Computed values

SiH3N(CH3)2 adsorbed on Si-terminated MnP-type RhSi(011) (axes b < a < c) precovered with 3.8 PF3 per nm², 1.58 nm² cell
functional: rev-vdW-DF2
remark: this method missed its lab check on clean surfaces; the layer rearranges into a higher form than its reference, and a lower one may exist; an adsorbed state may be short-lived; it may split as it lands
ΔE_ads (negative for stable adsorption): -0.89 eV
adsorption energy penalty vs. the clean surface (positive = weaker binding): 0.87 eV

wurtzite Al0.75Sc0.25N with C on 2.08% of the anion sites and O on 2.08% of the anion sites, stress-free, one quasi-random Al36Sc12CN46O cell, uniform polarization reversal through the layered hexagonal structure
functional: r2SCAN+rVV10
remark: this method missed its lab check; real films switch at far lower fields
intrinsic coercive field from max. dE/dP along the path, forward switching: 16.2 MV/cm
homogeneous-switching coercive field from the path's steepest slope, backward: 15.8 MV/cm

vacant S site near the amorphous Al2O3/monolayer MoS2 interface, 1.5 Å into the monolayer MoS2 from interface 1
functional: HISS
remark: one site in one model; the same calculation in HSE06 missed its lab check
trap energy above the valence band of 1L MoS2, +1/0 transition: 0.07 eV

heavily lead-doped GaN (P63mc, 2.78% of the gallium replaced, 1.2×10²¹ dopant atoms/cm³), periodic array of neutral dopants, at the undoped r2SCAN lattice, no spin-orbit coupling
functional: HSE06 on r2SCAN geometries
remark: not checked against measurements
calculated intrinsic band gap of the host material: 3.199 eV
calculated gap between occupied and unoccupied bands of the doped supercell at the sampled k-points: 0.524 eV

reaction Ir(cod)(Cp)* → Ir(cyclo[CCHCHCHCH])(cod)* + H* on Ir(211) precovered with 5.5 H per nm², 1.82 nm² cell, cod: 1,5-cyclooctadiene
functional: r2SCAN+rVV10//rev-vdW-DF2
remark: the same calculation in rev-vdW-DF2 missed its lab check on clean surfaces' barriers; the barrier may be far too high, as the path may not begin at the reactant's lowest pose
transition-state energy relative to the gas-phase reactant: -2.53 eV

monoclinic hafnium oxide, Y at the Hf position neighboring a Li interstitial defect, charge 0, atom: O with 1 Li at 1.97 Å, 3 Hf at 2.17 to 2.27 Å and 1 Y at 2.38 Å, 2.0 Å from the defect
functional: PBEsol ΔSCF on r2SCAN geometries
remark: such values missed their lab check
oxygen 1s core-electron binding energy minus its value at the same site in the defect-free lattice: -0.08 eV
O 1s XPS chemical shift vs. the mean of all oxygen sites in the defect-free crystal: 0.15 eV

hafnium diboride (P6/mmm, #191), V_Hf–O complex, O next to 1 B, including the vacancy's formation, O taken from O2 gas, removed Hf referred to the pure element
functional: RPBE on rescaled r2SCAN geometries
remark: not checked against measurements
solution energy E_sol excluding zero-point energy: 4.82 eV
ZPE-corrected solution energy (ZPE from r2SCAN): 4.88 eV

near-interfacial B_Si defect with H incorporated in HfO2-on-Si(001), 3.1 Å into the Si from interface 1, the upper (001) face of Si against HfO2
functional: HSE06
remark: one site in one model; the passivant doesn't stay bonded at the defect; its depth differs with its charge; not checked against measurements
H binding energy for a Fermi level at the top of the Si valence band, measured from interstitial H lying 7.9 Å into the Si (positive means bound): 1.16 eV
binding energy relative to interstitial H at a depth of 7.9 Å in the Si (positive if bound) with the Fermi level at Si midgap: 1.29 eV
binding energy relative to interstitial H at a depth of 7.9 Å in the Si (positive if bound) with the Fermi level at the Si conduction band minimum: 0.65 eV

ordered Hf0.5Zr0.5O2 (Pc, #7), C at the O position neighboring Mg at the Hf position, polar orthorhombic phase, Hf and Zr in alternate (001) planes, charge +1, spin 1/2, on the O site with 2 Hf and 1 Zr at a mean 2.11 Å, about C1 symmetry, nucleus: Hf with 6 O at 2.10 to 2.27 Å and 1 C at 2.26 Å, 2.26 Å from the atom with the most spin
functional: HSE06
remark: this charge is never the stable one; the isotropic part lacks core polarization
¹⁷⁷Hf isotropic hyperfine parameter a_iso: -11.5 MHz
axial part (A∥ − A_iso)/2 of the ¹⁷⁷Hf hyperfine tensor: 4.14 MHz

PtSSe on HfS2 with the S plane at the interface (S-Pt-Se upward), AbC BcA stacking, sites lettered from the bottom, anions in capitals, strained to a common lattice
functional: r2SCAN+rVV10
remark: not checked against measurements
calculated energy band gap: 1.3 eV

β-silicon nitride, Al at the Si position neighboring Al at the Si position, charge -1, spin 1/2, about Cs symmetry, nucleus: N with 1 Si at 1.73 Å and 2 Al at 1.87 Å, with the most spin
functional: r2SCAN on HSE06 geometries
remark: in a test radical the isotropic part was over 25% off the all-electron value
a_iso(¹⁴N): 43.3 MHz
¹⁴N dipolar HFCC A_dip (A∥ = A_iso + 2A_dip): 35.0 MHz

wurtzite aluminum nitride, Y at the Al position neighboring Y at the Al position, charge -1, spin 1/2, about Cs symmetry, nucleus: Al with 4 N at 1.86 to 1.94 Å, 3.08 Å from the atom with the most spin
functional: PBEsol on HSE06 geometries
remark: the sign means little, as η is near 1
²⁷Al quadrupolar coupling constant: -4.21 MHz

amorphous oxide of Ga and Zn in the atomic ratio 5:1, O atom (bonded to 4 Ga; 2.60 Å from the defect) at an O vacancy holding two H (charge 0; as two H on metals; the missing O was bonded to 3 Ga; nearest metals Ga at 1.7 Å, Ga at 1.9 Å, Ga at 2.1 Å, Zn at 2.9 Å and Ga at 3.0 Å)
functional: HSE06 on r2SCAN geometries
remark: such values missed their lab check; a learned potential made the glass
NQCC C_Q for ¹⁷O: 2.81 MHz

wurtzite gallium nitride (P6_3mc, #186), Ca at the Ga position neighboring Fe at the Ga position, charge -1, spin 5/2, about Cs symmetry, nucleus: Ga with 4 N at 1.94 to 1.96 Å, 3.19 Å from the atom with the most spin, mean of 2 alike
functional: HSE06
nuclear quadrupole coupling constant (NQCC) of gallium-69: -2.53 MHz
quadrupole asymmetry parameter: 0.44
Voronoi atomic spin population ρ: 0.009 electrons
net s-electron spin within the atom's projector augmented-wave sphere: 0.002 electrons
net p-electron spin within the atom's projector augmented-wave sphere: 0.004 electrons
d contribution to the site's PAW-sphere spin magnetisation: 0.004 electrons

gaseous NiCl2(OH2), name: aquadichloronickel
functional: binary-encounter-Bethe (BEB) theory on G0W0 levels//ωB97X-D3(BJ)
remark: not checked against measurements
total electron-impact ionization cross section at 12 eV: 0.270 Å²
total electron-impact ionization cross section at 15 eV: 1.82 Å²
total electron-impact ionization cross section at 20 eV: 4.38 Å²
total electron-impact ionization cross section at 30 eV: 8.02 Å²
total electron-impact ionization cross section at 50 eV: 11.3 Å²
total electron-impact ionization cross section at 70 eV: 12.2 Å²

Hf0.5Zr0.5O2 (orthorhombic, (100) orientation) on SiO2 (amorphous), Si atom (bonded to 3 O at 1.61 to 1.65 Å and 1 Si at 2.38 Å; 1.4 Å from the defect's centre; 5.1 Å into the amorphous SiO2 from the interface) at an O vacancy (charge 0; 5.7 Å into the amorphous SiO2 from the interface) in a stack
functional: HSE06 ΔSCF
remark: atoms' shifts narrowly missed their lab check; one small model of the interface; the alloy is an ordered stand-in; the frozen core made Si's shifts 12% too large in test molecules
E_B − ⟨E_B⟩ for Si 2p (average taken inside the amorphous SiO2 without the defect): -0.87 eV

Nb atom dissolved interstitially in amorphous Cu50Ta50, relaxed from the largest voids, mean over sites
functional: PBEsol on r2SCAN geometries
remark: not checked against measurements; a learned potential made the glass; some hops end in hardly any well
solution energy at the easiest hop's saddle against bulk Nb: 2.00 eV

surface step Si(CH3)2* → SiCH3* + CH3* on aluminum/copper-terminated θ-CuAl2(101)
functional: RPBE//rev-vdW-DF2
activation energy from the adsorbed reactant: 1.03 eV

the aqueous cleavage of the Sc-O bond of Sc(OH)F(H2O)-OSc(OH)2(H2O) (a cluster model of Sc2O3) by water, 3 further explicit waters, in pure water, hydrolysis
functional: ωB97M-V/SMD//B3LYP-D4
remark: this method missed its lab check; the metal has fewer neighbors than in many solids, so may react far more easily than its film; the metal may hold too few waters; ωB97M-V's barriers on metals are below measured ones; forms with a further bridge, which can be much lower, were left out
Gibbs energy of activation at 25 °C taken as the largest increase from the reactants or any preceding minimum: 43.8 kJ/mol
log10(k_Eyring/s⁻¹) per bond at 25 °C in pure water: 5.1

HfO2 (polar orthorhombic Pca2₁) doped with Y on 6.25% of the cation sublattice and charge-balanced by vacancies on 1.56% of O sites, clamped to the polar phase's (111) plane at 0% biaxial strain, in its own lowest orientation, one quasi-random Hf30Y2O63 cell
functional: r2SCAN+rVV10
remark: not checked against measurements
pseudocubic lattice parameter, shortest axis: 5.036 Å
pseudocubic lattice parameter b_pc, with a_pc ≤ b_pc ≤ c_pc: 5.079 Å
max(a_pc, b_pc, c_pc): 5.240 Å

B at the Σ11(113)[1-10] STGB in bcc W, interstitial, 1.0 solute atoms per nm²
functional: PBEsol + spin-orbit coupling + Landauer transport
remark: the same calculation in r2SCAN missed its lab check on pure metals' clean boundaries; may not be converged
Δγ_GB (specific resistance change from the clean GB): -0.010 fΩ m²
RA: 1.52 fΩ m²
average reflection probability R: 54.9 %
ballistic Landauer conductance per unit area: 0.3606 ×10¹⁵ S/m²

tetragonal (P42/nmc) HfO2 co-doped with 6.25 at.% Sc and 6.25 at.% P (cation basis), stress-free, one quasi-random Hf28Sc2P2O64 cell
functional: HSE06 on r2SCAN+rVV10 geometries
remark: the same calculation in r2SCAN+rVV10 missed its lab check; the tetragonal cell is distorted, and is tetragonal only on average
energy referenced to the polar Pca21 structure: -85.0 meV per formula unit

germanium (100) (clean p(2×2) asymmetric-dimer starting surface, HF uptake 0.8 nm⁻²), recoil ejection of H from the surface, kick along the outward normal to the H atom, which has 1 H-Ge bond to the surface and lies 0.14 Å below the highest atom, 1.28 nm² cell at 0 K
functional: r2SCAN
d(H–Ge) for the bond to the surface before the kick: 1.54 Å
pre-recoil Bader charge Q_B of the H that receives the kick: -0.27 e

hexagonal boron nitride, Be at the B position, at the measured lattice, charge 0, spin 1/2, about C2v symmetry, nucleus: N with 2 B at 1.41 Å and 1 Be at 1.54 Å, 2.69 Å from the atom with the most spin, mean of 2 alike
functional: DD-PBE0 on HSE06 geometries
a_iso(¹⁴N): 1.67 MHz
¹⁴N dipolar HFCC A_dip (A∥ = A_iso + 2A_dip): 2.53 MHz
quadrupolar coupling constant C_Q for nitrogen-14: -2.23 MHz
Voronoi atomic spin population ρ: 0.050 electrons